PtZn3 in Pmmn by r²SCAN => distance between nearest zinc atoms 2.61 angstrom, first-neighbor distance r(Pt–Zn) 2.66 angstrom
Tl4BiSc3Te8 in R-3m by r2SCAN+rVV10 => mean atomic volume 32.1 Å³ per atom
Ni2PdF8 in C2/m by r2SCAN+U => bulk modulus 86 GPa
Pt4Sn5 in P6_3/mmc by r²SCAN => ω_p 6.07 eV, RMS Fermi velocity 9.89 ×10⁵ m/s, bulk resistivity × electron mean free path 13.4 ×10⁻¹⁶ Ω m², lowest free-carrier plasma energy 4.17 eV, highest plasma frequency ω_p in any direction 6.82 eV, product of bulk resistivity and mean free path (ρ_0λ) along the optimal axis 10.5 ×10⁻¹⁶ Ω m²